Calculated properties

4H-silicon carbide, vacancy-S pair (Vac_{C}–S_{C}), 4H polytype, charge 0, C1 symmetry / RPBE at r2SCAN's lattice (remark: the structure may be metastable in r2SCAN) / average distance between the defect S atom and 3 neighboring Si atoms: 2.172 Å